DFT results

Crystal; Symmetry; System; Method; Remark; Surface energy σ [J/m2]
(10-11)-oriented Nb4Mn6BeZn surface; P-3m1, #164; -; r2SCAN; -; 2.34
(2 1 1)-oriented Li2PtCu surface; Fm-3m, #225; -; r2SCAN; -; 0.98
(1 0 0)-oriented La4SbO4I surface; C2/m, #12; -; r2SCAN+D4; -; 0.74
(21-30)-oriented w-boron nitride surface; P63mc, #186; -; r2SCAN; -; 2.34
(2 1 0)-oriented Cs4SiTe4 surface; P-43m, #215; -; r2SCAN; -; 0.07
(10-11)-oriented WC-type molybdenum mononitride surface; -; -; r2SCAN; -; 1.79
Fe3CoAl4; P4/mmm; (103) surface; r2SCAN; -; 2.24
(20-25)-oriented Mn2Fe2Co surface; R-3m, #166; -; r2SCAN; -; 1.88
(2 1 1)-oriented LiTa3N4 surface; Pnnm, #58; -; r2SCAN; -; 2.26
LuScVFe3; P63mc; (10-13) surface; r2SCAN; -; 2.00
(1 1 0)-oriented Pb2TiReO6 surface; C2/m, #12; -; r2SCAN; -; 1.03
BaSb2O6; P-31m; (10-12) surface; r2SCAN; -; 0.88
(1 1 0)-oriented KBaNb2O6 surface; Fm-3m, #225; -; r2SCAN; -; 1.37
(1 2 1)-oriented orthorhombic calcium stannate surface; -; -; r2SCAN; -; 1.45
(2 1 0)-oriented iron mononitride surface; P42/mmc, #131; -; r2SCAN; -; 1.48
(2 1 1)-oriented manganese monogermanide surface; P4/mmm, #123; -; r2SCAN; -; 0.82
(0 1 1)-oriented orthorhombic gallium ferrite surface; -; -; r2SCAN+U; may be polar; 1.20
(1 1 2)-oriented Ag3CuTeS surface; I41md, #109; -; r2SCAN+rVV10; may be polar; 0.39
(10-10)-oriented titanium arsenide surface; P63/mmc, #194; -; PBEsol; -; 1.29
(20-23)-oriented YRhSb surface; P63mc, #186; -; r2SCAN; -; 1.17
(11-20)-oriented Th2COTe surface; P3m1, #156; -; r2SCAN+rVV10; -; 1.21
(3 1 1)-oriented Ac5Rh2 surface; C2/c, #15; -; r2SCAN; -; 0.71
(20-21)-oriented Sc2Be2C2S surface; P63/mmc, #194; -; r2SCAN; may be polar; 1.43
(1 1 0)-oriented LuMn4Si2 surface; P42/mnm, #136; -; r2SCAN; -; 1.78